crystal & space group & experimental value & method & remark & result \\
\hline
C₁₀H₁₂BrNO₃S & P2₁ & - & HSE06 & - & calculated minimum direct band gap 4.65 eV; calculated band gap in the presence of spin-orbit coupling 4.60 eV \\
La1 N3 Pr2 & Immm & - & HSE06 & 4f levels left out & calculated minimum direct band gap 0.67 eV \\
As1 Ba6 Cl3 P2 & C2/m & - & HSE06 & - & calculated minimum direct band gap 1.80 eV; calculated band gap in the presence of spin-orbit coupling 1.75 eV \\
Ni1 O9 P2 V1 Zn1 & Pnma & - & r2SCAN+U & - & calculated minimum direct band gap 1.97 eV \\
F1 Ga1 K1 O4 P1 & Pna2₁ & - & HSE06 & - & calculated minimum direct band gap 6.46 eV; calculated band gap in the presence of spin-orbit coupling 6.46 eV \\
B2 S4 Sr1 & P2₁/c & - & GW (G₀W₀@r2SCAN) & - & calculated minimum direct band gap 4.50 eV; Z_VBM 0.79; quasi-particle pole strength at the conduction band bottom 0.81; calculated band gap in the presence of spin-orbit coupling 4.50 eV; calculated min. direct gap (incl. SOC) 4.50 eV \\
Ag1 Cl8 K2 Np1 & P2/m & - & HSE06 & - & calculated minimum direct band gap 1.53 eV \\
Ag1 Np1 O6 Sr2 & C2/m & - & HSE06 & - & calculated minimum direct band gap 2.05 eV \\
Sb2 Se3 & C2/m & Sb2 Se3 (Pnma): smallest direct gap = 1.22 eV; Sb2 Se3 (phase not stated): band gap = 1.2 eV (direct, approximate value) & HSE06 & - & calculated minimum direct band gap 0.95 eV; calculated band gap in the presence of spin-orbit coupling 0.75 eV; calculated min. direct gap (incl. SOC) 0.87 eV \\
Br1 Cl2 O1 Rb5 & Immm & - & HSE06 & - & calculated minimum direct band gap 1.93 eV; calculated band gap in the presence of spin-orbit coupling 1.93 eV \\
Ce1 Li1 Pb2 S4 & P2/m & - & HSE06 & - & calculated minimum direct band gap 2.20 eV \\
Ru3 Sn2 Ta2 & R3m & - & r²SCAN & - & calculated minimum direct band gap 1.10 eV; calculated band gap in the presence of spin-orbit coupling 0.46 eV \\